Simulation summary

Ag2Cu3Pt (P-3m1) | EAM (force field) | elastic stiffness c44 33.80 GPa | VRH Poisson's ratio 0.352 | longitudinal wave speed c_L in a polycrystal 3.874 km s⁻¹ | transverse sound velocity v_t of the polycrystalline aggregate 1.852 km s⁻¹ | θ_D from the mean sound velocity 256.0 K
C2V2W (R-3m) | SevenNet-0 (machine-learned potential) | elastic stiffness c44 65.91 GPa | VRH Poisson's ratio 0.353 | longitudinal wave speed c_L in a polycrystal 5.392 km s⁻¹ | transverse sound velocity v_t of the polycrystalline aggregate 2.567 km s⁻¹ | θ_D from the mean sound velocity 387.9 K
Cl6KMgP (P312) | PET-MAD-S 1.6 (machine-learned potential) | elastic stiffness c44 8.44 GPa | VRH Poisson's ratio 0.325 | longitudinal wave speed c_L in a polycrystal 3.795 km s⁻¹ | transverse sound velocity v_t of the polycrystalline aggregate 1.933 km s⁻¹ | θ_D from the mean sound velocity 214.0 K
N3TaTiV (P3) | PET-OMat-S (machine-learned potential) | elastic stiffness c44 142.3 GPa | VRH Poisson's ratio 0.273 | longitudinal wave speed c_L in a polycrystal 7.367 km s⁻¹ | transverse sound velocity v_t of the polycrystalline aggregate 4.118 km s⁻¹ | θ_D from the mean sound velocity 624.2 K
AgBHg2Te4 (I-4) | PBEsol | elastic stiffness c44 24.41 GPa | VRH Poisson's ratio 0.347 | longitudinal wave speed c_L in a polycrystal 3.177 km s⁻¹ | transverse sound velocity v_t of the polycrystalline aggregate 1.537 km s⁻¹ | θ_D from the mean sound velocity 168.0 K
CuIr2 (I4/mmm) | PET-OMAD-S (machine-learned potential) | elastic stiffness c44 138.2 GPa | VRH Poisson's ratio 0.249 | longitudinal wave speed c_L in a polycrystal 4.873 km s⁻¹ | transverse sound velocity v_t of the polycrystalline aggregate 2.817 km s⁻¹ | θ_D from the mean sound velocity 392.4 K
TaTi2Mo5 (I4/mmm) | PET-OMat-S (machine-learned potential) | elastic stiffness c44 20.48 GPa | VRH Poisson's ratio 0.416 | longitudinal wave speed c_L in a polycrystal 5.038 km s⁻¹ | transverse sound velocity v_t of the polycrystalline aggregate 1.915 km s⁻¹ | θ_D from the mean sound velocity 256.4 K
ordered MgS0.8Te0.2 (I-4) | SevenNet-l3i5 (machine-learned potential) | elastic stiffness c44 24.66 GPa | max. Γ phonon freq. (computed cell) 328.1 cm^-1 | VRH Poisson's ratio 0.338 | longitudinal wave speed c_L in a polycrystal 5.417 km s⁻¹ | transverse sound velocity v_t of the polycrystalline aggregate 2.682 km s⁻¹ | θ_D from the mean sound velocity 306.8 K
Mg3BN3 (magnesium boronitride) (P4/mmm) | PET-MAD-S 1.6 (machine-learned potential) | elastic stiffness c44 18.06 GPa | VRH Poisson's ratio 0.315 | longitudinal wave speed c_L in a polycrystal 8.150 km s⁻¹ | transverse sound velocity v_t of the polycrystalline aggregate 4.238 km s⁻¹ | θ_D from the mean sound velocity 640.8 K
Ba2F2OSe2Ta2 (I4/mmm) | MACE-MPA-0 (machine-learned potential) | elastic stiffness c44 40.66 GPa | VRH Poisson's ratio 0.310 | longitudinal wave speed c_L in a polycrystal 4.123 km s⁻¹ | transverse sound velocity v_t of the polycrystalline aggregate 2.162 km s⁻¹ | θ_D from the mean sound velocity 264.4 K
C2Ge2Mo3Ti (P3m1) | PET-OMat-S (machine-learned potential) | elastic stiffness c44 131.5 GPa | VRH Poisson's ratio 0.302 | longitudinal wave speed c_L in a polycrystal 6.380 km s⁻¹ | transverse sound velocity v_t of the polycrystalline aggregate 3.396 km s⁻¹ | θ_D from the mean sound velocity 476.8 K
CaLuZn (I4mm) | SevenNet-l3i5 (machine-learned potential) | elastic stiffness c44 18.10 GPa | VRH Poisson's ratio 0.278 | longitudinal wave speed c_L in a polycrystal 3.113 km s⁻¹ | transverse sound velocity v_t of the polycrystalline aggregate 1.726 km s⁻¹ | θ_D from the mean sound velocity 191.0 K
B4NP2As (R3m) | PBEsol | elastic stiffness c44 122.6 GPa | VRH Poisson's ratio 0.265 | Vickers hardness predicted by an empirical model 14.96 GPa | longitudinal wave speed c_L in a polycrystal 9.052 km s⁻¹ | transverse sound velocity v_t of the polycrystalline aggregate 5.122 km s⁻¹ | θ_D from the mean sound velocity 770.3 K
Mo7Ta (P4/mmm) | EAM (force field) | elastic stiffness c44 110.5 GPa | VRH Poisson's ratio 0.304 | longitudinal wave speed c_L in a polycrystal 6.093 km s⁻¹ | transverse sound velocity v_t of the polycrystalline aggregate 3.235 km s⁻¹ | θ_D from the mean sound velocity 428.4 K
ordered W0.5Mo0.5Pt (P4/mmm) | PET-OMAD-S (machine-learned potential) | elastic stiffness c44 182.3 GPa | VRH Poisson's ratio 0.278 | longitudinal wave speed c_L in a polycrystal 5.181 km s⁻¹ | transverse sound velocity v_t of the polycrystalline aggregate 2.874 km s⁻¹ | θ_D from the mean sound velocity 386.8 K
CaCdSi2N4 (I-4) | SevenNet-0 (machine-learned potential) | elastic stiffness c44 100.8 GPa | VRH Poisson's ratio 0.311 | longitudinal wave speed c_L in a polycrystal 7.136 km s⁻¹ | transverse sound velocity v_t of the polycrystalline aggregate 3.738 km s⁻¹ | θ_D from the mean sound velocity 539.8 K
SnPtGe (F-43m) | AM05 | elastic stiffness c44 13.63 GPa | VRH Poisson's ratio 0.428 | longitudinal wave speed c_L in a polycrystal 3.660 km s⁻¹ | transverse sound velocity v_t of the polycrystalline aggregate 1.300 km s⁻¹ | θ_D from the mean sound velocity 160.8 K
CuGePO (R3m) | SevenNet-0 (machine-learned potential) | elastic stiffness c44 20.45 GPa | VRH Poisson's ratio 0.364 | longitudinal wave speed c_L in a polycrystal 4.632 km s⁻¹ | transverse sound velocity v_t of the polycrystalline aggregate 2.144 km s⁻¹ | θ_D from the mean sound velocity 288.6 K
LaRbSe2 (P-3m1) | PET-OMAD-S (machine-learned potential) | elastic stiffness c44 14.82 GPa | VRH Poisson's ratio 0.321 | longitudinal wave speed c_L in a polycrystal 3.150 km s⁻¹ | transverse sound velocity v_t of the polycrystalline aggregate 1.617 km s⁻¹ | θ_D from the mean sound velocity 167.2 K
CSn9 (R3m) | SevenNet-l3i5 (machine-learned potential) | elastic stiffness c44 9.32 GPa | VRH Poisson's ratio 0.391 | Vickers hardness predicted by an empirical model 1.622 GPa | longitudinal wave speed c_L in a polycrystal 3.258 km s⁻¹ | transverse sound velocity v_t of the polycrystalline aggregate 1.377 km s⁻¹ | θ_D from the mean sound velocity 146.5 K
CHfSeZr (R3m) | SevenNet-0 (machine-learned potential) | elastic stiffness c44 50.47 GPa | VRH Poisson's ratio 0.298 | longitudinal wave speed c_L in a polycrystal 4.970 km s⁻¹ | transverse sound velocity v_t of the polycrystalline aggregate 2.668 km s⁻¹ | θ_D from the mean sound velocity 349.6 K
Cl2F4PtRb2 (I4/mmm) | PET-MAD-S 1.6 (machine-learned potential) | elastic stiffness c44 9.08 GPa | VRH Poisson's ratio 0.272 | longitudinal wave speed c_L in a polycrystal 2.670 km s⁻¹ | transverse sound velocity v_t of the polycrystalline aggregate 1.494 km s⁻¹ | θ_D from the mean sound velocity 181.2 K
ordered In0.2Ga0.8N (I-4) | PET-OMAD-S (machine-learned potential) | elastic stiffness c44 118.4 GPa | VRH Poisson's ratio 0.287 | Vickers hardness predicted by an empirical model 12.61 GPa | longitudinal wave speed c_L in a polycrystal 6.633 km s⁻¹ | transverse sound velocity v_t of the polycrystalline aggregate 3.625 km s⁻¹ | θ_D from the mean sound velocity 524.0 K
Hg3Mg3S4Se2 (P4mm) | PET-OMat-S (machine-learned potential) | elastic stiffness c44 29.46 GPa | VRH Poisson's ratio 0.291 | longitudinal wave speed c_L in a polycrystal 3.885 km s⁻¹ | transverse sound velocity v_t of the polycrystalline aggregate 2.110 km s⁻¹ | θ_D from the mean sound velocity 253.7 K